Compound & Symmetry & Case & Theory & Result \\
\hline
Mo3N3Pd2W2 & P3m1 & (0001) surface plane, slab: large & r2SCAN & adsorption energy E_ads of H at the r2SCAN level -0.46 eV; adsorption energy E_ads of S at the r2SCAN level -1.71 eV; hydrogen adsorption energy minus sulfur adsorption energy with the r2SCAN meta-GGA functional 1.24 eV \\
C4HfTa3 & Pm-3m & (100) surface plane & r2SCAN & adsorption energy E_ads of H at the r2SCAN level -0.06 eV \\
orthorhombic Mn2B & Fddd & (013) surface & r2SCAN & adsorption energy E_ads of H at the r2SCAN level -0.81 eV; adsorption energy E_ads of S at the r2SCAN level -1.88 eV; hydrogen adsorption energy minus sulfur adsorption energy with the r2SCAN meta-GGA functional 1.07 eV \\
CCoSc & P42/mmc & (101) surface plane, slab: large & r2SCAN & adsorption energy E_ads of H at the r2SCAN level -0.83 eV \\
Cu2RuBr5 & Cm & (20-1) surface, slab: large & r2SCAN & adsorption energy E_ads of H at the r2SCAN level 0.32 eV; *CO adsorption energy ΔE from r2SCAN -0.77 eV; r²SCAN adsorption energy difference ΔE_H − ΔE_CO 1.08 eV \\
ordered Hf0.5Ti0.5C & R-3m & (10-14) surface plane, slab: large & r2SCAN & adsorption energy E_ads of H at the r2SCAN level -0.63 eV \\
AlSi5Ti3 & Cmcm & slab: large & r2SCAN & adsorption energy E_ads of H at the r2SCAN level 0.11 eV \\
Au4Mg2Pd19Ti3 & C2/m & (001) surface plane, slab: large & r2SCAN & adsorption energy E_ads of H at the r2SCAN level -0.37 eV; *OH adsorption energy ΔE from r2SCAN 0.87 eV; r²SCAN adsorption energy difference ΔE_H − ΔE_OH -1.24 eV \\
Ni2Pd2Pt & R-3m & (0001) surface, slab: large & r2SCAN & adsorption energy E_ads of H at the r2SCAN level -0.20 eV; *OOH adsorption energy ΔE from r2SCAN 3.84 eV; r²SCAN adsorption energy difference ΔE_H − ΔE_OOH -4.04 eV \\
Ga3Ni8Sn10Zn3 & R3m & (0001) surface plane, slab: large & r2SCAN & adsorption energy E_ads of H at the r2SCAN level 0.11 eV; *CO adsorption energy ΔE from r2SCAN -0.77 eV; r²SCAN adsorption energy difference ΔE_H − ΔE_CO 0.88 eV \\
FeSn2 & I4/mcm & (101) surface, slab: large & r2SCAN & adsorption energy E_ads of H at the r2SCAN level 0.09 eV; *CO adsorption energy ΔE from r2SCAN -1.41 eV; r²SCAN adsorption energy difference ΔE_H − ΔE_CO 1.50 eV \\
TiTa3C4 & Pm-3m & (100) surface & r2SCAN & adsorption energy E_ads of H at the r2SCAN level 0.07 eV; adsorption energy E_ads of Cl at the r2SCAN level -1.49 eV; hydrogen adsorption energy minus chlorine adsorption energy with the r2SCAN meta-GGA functional 1.56 eV \\
Ni3Pt6InSn2Sb6 & Cmcm & (100) surface & r2SCAN & adsorption energy E_ads of H at the r2SCAN level -0.44 eV; adsorption energy E_ads of S at the r2SCAN level -0.73 eV; hydrogen adsorption energy minus sulfur adsorption energy with the r2SCAN meta-GGA functional 0.29 eV \\
BePt & P4/mmm & (101) surface plane, slab: large & r2SCAN & adsorption energy E_ads of H at the r2SCAN level -0.46 eV; adsorption energy E_ads of S at the r2SCAN level -1.61 eV; hydrogen adsorption energy minus sulfur adsorption energy with the r2SCAN meta-GGA functional 1.15 eV \\